Calculated properties

With r2SCAN, we obtain for NbMo2Ru (Ama2, #40) a density of states within about 0.2 eV of the Fermi level of 0.942 states/eV per atom.
Calculations on AgRbBi2S4 (C2, #5) with r2SCAN yield a mean electron mass of 0.36 electron masses.
With HLE17, we obtain for LiTaIrAl (F-43m, #216) (remark: doubtful: the gap is so narrow that the bands may be inverted) a hole mass (harmonic mean over directions) of 0.252 m_e.
Calculations on Ta2NbMo2Rh (I4/mmm, #139) with PET-MAD-S 1.6 (machine-learned potential) yield a bulk modulus of 193 GPa.